Calculated properties

| crystal | space group | system | theory | remark | result |
|---|---|---|---|---|---|
| non-crystalline SiO2 bearing 4.1 fluorine atoms per nm² | - | etch step (*O)2SiF2 + CHF3(g) → (*O)SiF3 + *OCHF2 (CHF3 breaking the Si-O back bond), reacting Si: initial d(Si-F) = 1.56, 1.58 Å, d(Si-O) = 1.60, 1.61 Å, 1.61 Å bond broken, 1.45 nm² supercell | HSE06-D3(BJ)//r2SCAN+rVV10 with a ωB97M-V cluster correction | r2SCAN+rVV10 missed its lab check on barriers; one patch of a glass that a learned potential made; one site of one small amorphous model; the surface is metastable, as it has a lower form | activation barrier (from the adsorbed state) 2.65 eV; transition-state energy (relative to the separated reactants) 2.38 eV; reverse barrier 2.49 eV; overall barrier (largest rise from any state to a later one) 2.65 eV |
| InGaZnO4 | P2/m | vacancy of Ga next to a vacancy of O, with its cations ordered, on the O site with 2 Ga + 2 Zn neighbours at a mean 1.99 Å, net spin 1 μB at charge +2 and 2 μB at charge +1, in a metastable form at charge +2 | DD-r2SCAN + one-dimensional multiphonon theory with HSE06 coupling | may be a broken-symmetry spin state; one charge is never the lowest (negative U); other routes probably dominate; such values missed their lab check badly, and real capture can be far faster | direct multiphonon capture cross-section at 300 K (hole capture at charge +1) 3.5e-20 cm² |